Computed values

With PBEsol on HSE06 geometries, we obtain for a Cu–F defect pair (CuZn–FO) in wurtzite zinc(II) oxide (charge +1, spin 1/2, about Cs symmetry, nucleus: Zn with 4 O at 1.96 to 2.00 Å, 3.1 Å from the atom with the most spin, mean of 2 alike) (remark: the isotropic part lacks core polarization) an isotropic part of the zinc-67 hyperfine coupling of -2.25 MHz and an axial component (A∥ − A_iso)/2 of the ⁶⁷Zn hyperfine tensor of -0.56 MHz.